At the r²SCAN+U with spin-orbit coupling level, tetragonal Cu1 F4 Mo1 (I4$_{1}$md) shows a canting angle of 0.28 ° and a weak moment per magnetic atom of 0.013 μB.

At the r²SCAN with spin-orbit coupling level, orthorhombic Mn1 O3 Po1 (Pnma) shows a canting angle of 2.10 ° and a weak moment per magnetic atom of 0.174 μB.

At the r²SCAN+U with spin-orbit coupling level, orthorhombic Cr1 F3 (Pnma) shows a canting angle of 2.92 ° and a weak moment per magnetic atom of 0.150 μB.